{"compound": "CH2 adsorbed on Mo(110) precovered with 12.5 CO per nm²", "system": "1.12 nm² cell", "method": "r2SCAN+rVV10//rev-vdW-DF2", "remark": "the same calculation in rev-vdW-DF2 missed its lab check on clean surfaces", "formation energy (against CH4(g) and H2(g)) [eV]": 0.73, "change in adsorption energy from the clean surface (positive if weaker) [eV]": 0.54}